Computed values

FeCoSi, (010) slab, thickness ≈ 7 Å by PBEsol => average DOS within approximately ±0.2 eV of the Fermi level 0.830 states/eV per atom, spin polarization near EF -29.18 %, maximum atom-resolved spin moment 2.406 μB
rhombohedral BiAlO3 (R3c), Sb substituting for Bi, 7.14% Sb by LDA => calculated largest gap near EF 2.702 eV, calculated electronic gap between occupied and empty levels 2.702 eV
YCo2Zn (R3m), (11-20) surface, 8.0 Å film by HISS => net spin moment 0.81 Bohr magnetons per atom
Ta2RuPt(100) surface (I4/mmm, tetragonal), 6.1 Å slab by HSE06 => average DOS within approximately ±0.2 eV of the Fermi level 0.731 states/eV per atom
ZrPdSi (P-62m, hexagonal) by PBEsol => compression modulus 175 GPa
HfZrBi(110) surface (I4mm, tetragonal), 10.6 Å slab by optB86b-vdW (remark: doubtful: it includes the strain energy of another functional's geometry) => E_surf 1.42 J m-2
Ti2TaAl9(100) surface (C2/m, monoclinic), 6.8 Å slab by r2SCAN => average DOS within approximately ±0.2 eV of the Fermi level 0.753 states/eV per atom
Y6Rh5Ga(001) surface (Immm, orthorhombic), 7.2 Å slab by MACE-MPA-0 (machine-learned potential) => E_surf 1.10 J m-2